| crystal | symmetry | system | method | result |
|---|---|---|---|---|
| AlAs₃GaIn | No. 8 | - | PBE+D3 | heat of formation -0.4 eV atom⁻¹ |
| KLaO₆Ru₂ | No. 121 | under biaxial strain of +1.5% in the (001) plane | DFT-PBEsol | calculated VBM–CBM gap 0.0 eV |
| AlAs₄BGa₂ | No. 6 | under uniaxial strain of -0.75% in the [100] direction | DFT-PBE | atomic volume 21 A^3/atom |
| Co₅NiPd₂ | No. 156 | under biaxial strain of -3% in the (0001) plane | DFT (LDA) | average DOS within approximately ±0.2 eV of the Fermi level 0.978 states/eV per atom; spin polarisation in the vicinity of the Fermi level -46.81 %; largest local magnetic moment (spin contribution) 1.637 μ_B; E_strained − E_unstrained 35.68 meV per atom; average in-plane stress (tensile positive) -17.99 GPa |